DFT results

Within SOGGA11, Pb2Cd3SeTe4 in I4mm, #107 (under 1.5 GPa) is found to have a density of states within about 0.2 eV of the Fermi level of 0.150 states/eV per atom.
Within rev-vdW-DF2, ZnPbGe4N2 in P-6m2 is found to have a density of states within about 0.2 eV of the Fermi level of 0.389 states/eV per atom.